Computed values

the reaction Ru(cymene)* → Ru(cyclo[C(CH(CH3)2)CHCHC(CH2)CHCH])* + H* on Ru(0001), cymene: p-cymene; optB88-vdW//rev-vdW-DF2 (remark: this method puts whole depositions too far uphill); energy of reaction with all species adsorbed separately -0.20 eV
the reaction SiH2I* → SiHI* + H* on Mo(110); r2SCAN+rVV10//rev-vdW-DF2 (remark: not checked against measurements); energy of reaction with all species adsorbed separately -0.51 eV
the reaction cyclo[C(CF3)CHC(CF3)OSiHO]* → SiHOC(CF3)(CHC(CF3)(O))* on Cu(111); RPBE//rev-vdW-DF2 (remark: not checked against measurements); energy of reaction with all species adsorbed separately 1.25 eV
amorphous SiO2 with 4.1 OH per nm², reaction [C4H12NSi]* + Ru(C6H6)(chd) → [C4H12NSi]Ru(C6H6)* + chd (Ru(C6H6)(chd) = (benzene)(1,3-cyclohexadiene)ruthenium) at a full inhibitor layer of bis(dimethylamino)dimethylsilane (bound by SiMe2(NMe2)2 + H* → SiC4H12N* + C2H7N; 2.1 per nm²), 1.45 nm² cell; r2SCAN+rVV10 (remark: not checked against measurements; one patch of a glass that a learned potential made; the separated products may be too high; the slab has a lower form); reaction energy from the separated reactants to the separated products 2.53 eV